Calculated properties

We ran r2SCAN+rVV10 on CaLa₂As₂ (P4/mbm, No. 127) and found that its maximum ρλ over the transport axes is 80.1 ×10⁻¹⁶ Ω m².
We ran r2SCAN meta-GGA on ScPd₂Zn₃ (P6/mmm, No. 191) and found that its average volume per atom is 16.0 Å3/atom.
When K₂SnSi₃O₉ (R3, No. 146) is calculated with r2SCAN meta-GGA, the nearest-neighbour Si–O distance is 1.61 Å, the nearest-neighbour Sn–O distance is 2.05 Å and the nearest-neighbour K–O distance is 2.71 Å.
We ran r2SCAN meta-GGA on Ti₂FeCo (P4/mmm, No. 123) and found that its real part of the dielectric function at 633 nm is 7.6 and its imaginary part of the dielectric constant at a wavelength of 633 nm is 25.
When HfNiPdZn (F4̄3m, No. 216) is calculated with r2SCAN meta-GGA, the ΔE_f is -0.51 eV atom⁻¹.
We ran r2SCAN meta-GGA on Sc₂ZnSn (P4/mmm, No. 123) and found that its principal EFG component V_zz at the Sc site is -1.41 ×10²¹ V/m², its scandium electric field gradient (EFG) asymmetry parameter is 0.65, its Sc quadrupolar coupling constant C_Q (absolute value) is 7.52 MHz, its highest nuclear quadrupole resonance frequency of scandium is 1.54 MHz, its principal EFG component V_zz at the Zn site is -5.69 ×10²¹ V/m² and its zinc electric field gradient (EFG) asymmetry parameter is 0.00.
When Ca₂Ir₃PdAs₄ (P4̄m2, No. 115) is calculated with r2SCAN meta-GGA, the hyperbolic spectral bandwidth Δ(ħω) is 0.00 eV and the avg. Im ε_inter for λ from 800 to 2500 nm is 36.
When Ge3N4 (P63/m) is measured, the bulk modulus is 218 GPa (β). When β-Ge3N4 (P63/m) is calculated with r2SCAN meta-GGA, the incompressibility is 199 GPa.
We ran r2SCAN meta-GGA on LaY3 (P-6m2) and found that its net spin moment is 0.10 μB/atom.
When lanthanum orthoantimonate (P2₁/c, No. 14) is calculated with r2SCAN meta-GGA, the number of 5d electrons per lanthanum atom in filled states is 1.0, the occupied La 5d band centre relative to the VBM is -2.13 eV, the number of 4f electrons per lanthanum atom in filled states is 0.2, the occupied La 4f band centre relative to the VBM is -1.17 eV, the number of 5s electrons per antimony atom in filled states is 0.7 and the occupied Sb 5s band centre relative to the VBM is -7.44 eV.
We ran r2SCAN meta-GGA on Ag₂In₃ (P3̄m1, No. 164) and found that its nearest-neighbour Ag–In distance is 2.87 Å.
When NaRuBr₆ (P4₂/m, No. 84) is calculated with r2SCAN+rVV10, the separation of the two highest valence bands in the VBM spin channel is 0.00 eV.
We ran r2SCAN meta-GGA on La₂CuZn₃Al₄ (P4̄m2, No. 115) and found that its Fermi-level density of states is 0.35 per eV per atom.
When Sc₂Cu₅Zn₁₂ (R3̄m, No. 166) is calculated with r2SCAN meta-GGA, the unscreened plasma energy of the conduction electrons is 4.45 eV, the minimum unscreened ħω_p over polarizations is 4.16 eV, the lowest plasmon frequency is 12.92 eV, the −ε_1/ε_2 at 633 nm is 0.71, the solar energy absorption of an opaque layer is 32 % and the T_vis of a 10 nm film is 36 %.
We ran r2SCAN+U on NiFe(BO₃)₂ (R3̄, No. 148) and found that its incompressibility is 165 GPa.
When LaTiP2 (R-3m) is calculated with r2SCAN meta-GGA, the volume-specific absorption cross-section σ_abs/V of a small sphere in H₂O (400–700 nm) is 13 μm²/μm³ and the volume-specific absorption cross-section σ_abs/V of a small sphere in H₂O (700–1350 nm) is 7.7 μm²/μm³.
We ran r2SCAN meta-GGA on Hf₄Zr₃Ti (Pmm2, No. 25) and found that its average Bader volume of Hf is 21.8 Å^3, its average Bader volume of Zr is 23.3 Å^3 and its average Bader volume of Ti is 18.3 Å^3.
When NaSr₃Y(PO₄)₃F (P3̄, No. 147) is calculated with r2SCAN meta-GGA, the number of 4d electrons per yttrium atom in filled states is 1.1, the occupied Y 4d band centre relative to the VBM is -2.97 eV, the number of 3p electrons per phosphorus atom in filled states is 1.0, the occupied P 3p band centre relative to the VBM is -4.56 eV, the number of 2p electrons per oxygen atom in filled states is 5.1 and the occupied O 2p band centre relative to the VBM is -2.23 eV.
We ran r2SCAN meta-GGA on TbPS (Pnma, No. 62) and found that its principal EFG component V_zz at the P site is -11.3 ×10²¹ V/m² and its phosphorus electric field gradient (EFG) asymmetry parameter is 0.60.
We ran r2SCAN shifted to the HSE06 gap on BiCuF₆ (Fm3̄m, No. 225) and found that its long-wavelength refractive index is 2.26, its ion-clamped dielectric constant is 5.09, its refractive index n (λ = 589 nm) is 3.01, its direct optical absorption onset E_onset at 1 μm⁻¹ is 1.72 eV, its computed absorption threshold measured from the band-gap energy is 0.01 eV and its direct optical absorption onset E_onset at 10 μm⁻¹ is 1.83 eV.
We ran r2SCAN meta-GGA on LuTiSi (P4/nmm, No. 129) and found that its unscreened plasma frequency is 2.88 eV, its rms electron group velocity at E_F is 3.75 ×10⁵ m/s, its figure of merit ρ_0λ is 23.6 ×10⁻¹⁶ Ω m², its lowest plasma frequency ω_p is 1.71 eV, its maximum plasma energy ħω_p is 3.32 eV and its ρ × λ (best axis) is 18.4 ×10⁻¹⁶ Ω m².
We ran r2SCAN meta-GGA on Ba₃Cu₄Ga₂ (C2/m, No. 12) and found that its hyperbolic spectral bandwidth Δ(ħω) is 0.00 eV and its avg. Im ε_inter for λ from 800 to 2500 nm is 32.
When Pd₈AlGe₂ (Immm, No. 71) is calculated with r2SCAN meta-GGA, the unscreened plasma energy of the conduction electrons is 4.71 eV, the minimum unscreened ħω_p over polarizations is 4.27 eV, the −ε_1/ε_2 at 633 nm is 0.30, the solar energy absorption of an opaque layer is 36 %, the T_vis of a 10 nm film is 23 % and the hyperbolic spectral bandwidth Δ(ħω) is 0.00 eV.
We ran HSE06 hybrid DFT on BaAgNpO₅ (C2/c, No. 15) and found that its computed E_g^dir is 2.43 eV, its bandgap calculated with spin–orbit coupling (SOC) is 2.09 eV and its computed E_g^dir (with SOC) is 2.16 eV.